Computed values

PBEsol on r²SCAN geometries gives the recoil ejection of HfF from the surface of non-crystalline HfO₂ bearing 6.7 OH nm⁻², then with F in place of OH at 5.0 nm⁻² (outward-normal kick to the whole HfF group incl. shared ligands, 5 Hf-O and 1 F-Hf bonds to the surface, Hf 4.36 Å below the highest atom, 1.19 nm² cell, 0 K) (remark: not checked against measurements; a learned potential made the glass) a frozen-atom removal energy (to take neutral HfF far away with every atom frozen) of 19.69 eV. HSE06 on r²SCAN geometries gives the recoil ejection of SiF from the surface of Cl/Si(111) (initially one Cl atop each surface Si) with 0.9 × 10¹⁴ cm⁻² of the Cl replaced by F (SiF with 3 Si-Si bonds to the surface given a translational kick straight out along the normal, its Si starting 2.07 Å under the highest atom, in a 1.15 nm² cell at 0 K) (remark: the same calculation in r2SCAN missed its lab check on differences between elements' cohesive energies) a frozen-atom removal energy (to take neutral SiF far away with every atom frozen) of 6.28 eV.